{"compound": "VPd9Sn2", "space_group": "P4/mmm", "system": "Si substituting for Sn, 1 in 4", "method": "r²SCAN", "remark": "doubtful", "total spin moment m_s of the cell [μ_B]": 2.571}
{"compound": "Lu2Si2O7", "space_group": "C2/m", "system": "H substituting for O (site 3 of 3), 1 in 28", "method": "vdW-DF-cx", "total spin moment m_s of the cell [μ_B]": 1, "max. atomic spin moment m_s [μ_B]": 0.334}
{"compound": "La₄Zr₃O₁₂", "space_group": "R3̄, No. 148", "system": "Cl substituting for O (4-fold site), 1 of 24 replaced", "method": "r²SCAN+D3(BJ)-ATM", "total spin moment m_s of the cell [μ_B]": 0.999, "max. atomic spin moment m_s [μ_B]": 0.134}
{"compound": "Cs3H2F", "space_group": "P-3m1", "system": "neutral F vacancy, 24-atom cell", "method": "r²SCAN", "total spin moment m_s of the cell [μ_B]": 1, "max. atomic spin moment m_s [μ_B]": 0.024}
{"compound": "Cs₄KLiFe₂F₁₂", "space_group": "R3̄m, No. 166", "system": "Ti substituting for Fe, 1 of 4 replaced", "method": "GGA-PBEsol", "total spin moment m_s of the cell [μ_B]": 14, "max. atomic spin moment m_s [μ_B]": 3.935}
{"compound": "BaSrNCl", "space_group": "R3m, No. 160", "system": "neutral Sr monovacancy, 28-atom supercell", "method": "TASK", "total spin moment m_s of the cell [μ_B]": 1.995, "max. atomic spin moment m_s [μ_B]": 0.480}
{"compound": "CsTaP₂O₈", "space_group": "C2/m, No. 12", "system": "F substituting for O (site 2 of 3), 1 of 24 replaced", "method": "LDA", "remark": "doubtful: a missing or small moment may come from starting with too little spin, or none", "total spin moment m_s of the cell [μ_B]": 0.000, "max. atomic spin moment m_s [μ_B]": 0.000}
{"compound": "ordered In₂S₁.₅Se₁.₅", "space_group": "Cm, No. 8", "system": "neutral In monovacancy (site 1 of 4), 30-atom supercell", "method": "GGA-PBEsol", "total spin moment m_s of the cell [μ_B]": 1, "max. atomic spin moment m_s [μ_B]": 0.331}
{"compound": "Mo4S5Te3", "space_group": "Pm", "system": "Bi substituting for Te (site 1 of 3), 1 in 6", "method": "rev-vdW-DF2", "remark": "doubtful: the moment doesn't fit the electron count, so bands are partly filled on this k-mesh", "total spin moment m_s of the cell [μ_B]": 0.809, "max. atomic spin moment m_s [μ_B]": 0.190}
{"compound": "Li₂SnS₃", "space_group": "C2/c, No. 15", "system": "neutral Sn monovacancy (site 2 of 2), 24-atom supercell", "method": "PBEsol+SOC", "remark": "doubtful: the moment doesn't fit the electron count, so bands are partly filled on this k-mesh", "total spin moment m_s of the cell [μ_B]": 1.498, "max. atomic spin moment m_s [μ_B]": 0.149, "maximum absolute local orbital moment [μ_B]": 0.002}
{"compound": "MgCd2Te3", "space_group": "P3m1", "system": "Sb substituting for Te (site 5 of 6), 1 in 18", "method": "MS1", "remark": "doubtful: the moment doesn't fit the electron count, so bands are partly filled on this k-mesh", "total spin moment m_s of the cell [μ_B]": 0.587, "max. atomic spin moment m_s [μ_B]": 0.087}
{"compound": "Mg₃MnN₃", "space_group": "P3̄, No. 147", "system": "neutral H interstitial, 42-atom supercell", "method": "PBEsol+SOC", "total spin moment m_s of the cell [μ_B]": 0.998, "max. atomic spin moment m_s [μ_B]": 1.950, "maximum absolute local orbital moment [μ_B]": 0.001}
{"compound": "CoNiCu₂", "space_group": "P6̄m2, No. 187", "system": "Fe substituting for Ni, 1 of 9 replaced", "method": "SOGGA", "remark": "doubtful", "total spin moment m_s of the cell [μ_B]": 18.68}
{"compound": "Fe-langasite Sr₃Fe₃Si₂SbO₁₄", "system": "Mn substituting for Fe, 1 of 6 replaced", "method": "vdW-DF2", "remark": "not the ground state", "total spin moment m_s of the cell [μ_B]": 28.99, "max. atomic spin moment m_s [μ_B]": 4.009}
{"compound": "double perovskite strontium aluminum niobate", "system": "Pb substituting for Al, 1 of 4 replaced", "method": "HSE06", "remark": "doubtful", "total spin moment m_s of the cell [μ_B]": 0.000, "max. atomic spin moment m_s [μ_B]": 0.000}
{"compound": "alpha-PbO2-type titanium dioxide", "system": "Co substituting for Ti, x_Co = 12.5%", "method": "GGA-PBEsol", "total spin moment m_s of the cell [μ_B]": 1, "max. atomic spin moment m_s [μ_B]": 0.656}
{"compound": "Zr2MnPt9", "space_group": "P4/mmm", "system": "neutral N interstitial, 24-atom cell", "method": "HSE06", "total spin moment m_s of the cell [μ_B]": 9.075}
{"compound": "Ba₃MgFe₂O₉", "space_group": "P3̄m1, No. 164", "system": "neutral Fe monovacancy, 30-atom supercell", "method": "WC", "total spin moment m_s of the cell [μ_B]": 2, "max. atomic spin moment m_s [μ_B]": 2.275}
{"compound": "Na₃InCl₆", "space_group": "R3̄, No. 148", "system": "Te substituting for Cl, 1 of 18 replaced", "method": "LDA", "total spin moment m_s of the cell [μ_B]": 1, "max. atomic spin moment m_s [μ_B]": 0.802}
{"compound": "CsNa₂TaS₄", "space_group": "I4̄2m, No. 121", "system": "Cd substituting for Na, 1 of 8 replaced", "method": "LDA", "remark": "doubtful", "total spin moment m_s of the cell [μ_B]": 0.000, "max. atomic spin moment m_s [μ_B]": 0.000}
{"compound": "6H-silicon carbide", "space_group": "P6₃mc, No. 186", "system": "F substituting for C (site 1 of 3), 1 of 24 replaced", "method": "r²SCAN", "remark": "doubtful", "total spin moment m_s of the cell [μ_B]": 0.256, "max. atomic spin moment m_s [μ_B]": 0.008}
{"compound": "ordered ZnS₀.₂₅Se₀.₇₅", "space_group": "P4̄m2, No. 115", "system": "As substituting for Se (site 2 of 2), 1 of 12 replaced", "method": "LDA", "remark": "doubtful", "total spin moment m_s of the cell [μ_B]": 0.289, "max. atomic spin moment m_s [μ_B]": 0.126}
{"compound": "scheelite-type SrMoO4", "space_group": "I41/a", "system": "Sc substituting for Sr, 1 in 4", "method": "PBEsol+SOC", "remark": "doubtful: the moment doesn't fit the electron count, so bands are partly filled on this k-mesh", "total spin moment m_s of the cell [μ_B]": 0.882, "max. atomic spin moment m_s [μ_B]": 0.329, "maximum absolute local orbital moment [μ_B]": 0.005}
{"compound": "NaBeSb", "space_group": "P6₃/mmc, No. 194", "system": "Si substituting for Sb, 1 of 8 replaced", "method": "HSE06", "remark": "doubtful", "total spin moment m_s of the cell [μ_B]": 0.000, "max. atomic spin moment m_s [μ_B]": 0.000}
{"compound": "tantalum dioxyfluoride (TaO₂F)", "space_group": "Ima2, No. 46", "system": "W substituting for Ta, 1 of 8 replaced", "method": "LDA+U", "remark": "doubtful", "total spin moment m_s of the cell [μ_B]": 0.294, "max. atomic spin moment m_s [μ_B]": 0.120}
{"compound": "MgZrGe2O7", "space_group": "C2", "system": "neutral O interstitial, 33-atom cell", "method": "r²SCAN", "total spin moment m_s of the cell [μ_B]": 2, "max. atomic spin moment m_s [μ_B]": 1.316}
{"compound": "wolframite-type scandium niobate", "space_group": "P2/c, No. 13", "system": "Re substituting for Nb, x_Re = 25%", "method": "TASK", "total spin moment m_s of the cell [μ_B]": 1.999, "max. atomic spin moment m_s [μ_B]": 1.761}
{"compound": "Mn₇PdN₂", "space_group": "P4/mmm, No. 123", "system": "S substituting for N, 1 of 8 replaced", "method": "r²SCAN", "remark": "doubtful", "total spin moment m_s of the cell [μ_B]": 103.2}
{"compound": "CuGa₄AlTe₈", "space_group": "P4̄2m, No. 111", "system": "Si substituting for Ga, 1 of 8 replaced", "method": "HSE12", "remark": "doubtful", "total spin moment m_s of the cell [μ_B]": 0.000, "max. atomic spin moment m_s [μ_B]": 0.000}
{"compound": "Mg2Si", "space_group": "Fm-3m", "system": "Zr substituting for Mg, 6.25% Zr", "method": "GGA-PBEsol", "remark": "doubtful: the moment doesn't fit the electron count, so bands are partly filled on this k-mesh", "total spin moment m_s of the cell [μ_B]": 1.482, "max. atomic spin moment m_s [μ_B]": 0.351}
{"compound": "wolframite-type scandium tantalate", "space_group": "P2/c, No. 13", "system": "Hf substituting for Ta, x_Hf = 12.5%", "method": "r²SCAN+D3(BJ)", "total spin moment m_s of the cell [μ_B]": 1, "max. atomic spin moment m_s [μ_B]": 0.180}
{"compound": "Ag3PSe4", "space_group": "Pmn21", "system": "Mn substituting for Ag (site 2 of 2), 1 in 12", "method": "GGA-PBEsol", "total spin moment m_s of the cell [μ_B]": 4.072, "max. atomic spin moment m_s [μ_B]": 3.782}